First-principles data

Task: estimate the r2SCAN meta-GGA result for an aluminum dopant on a germanium site in TaNb2Ge2 (P4/mbm, no. 127) (1 in 12).
Answer: average DOS within approximately ±0.4 eV of the Fermi level 0.488 states/eV per atom

Q: What does AM05 give for Fe substituting for Rh in CaRh4P3 (P4/mmm) (1 in 16)?
A: The average DOS within approximately ±0.4 eV of the Fermi level is 0.365 states/eV per atom.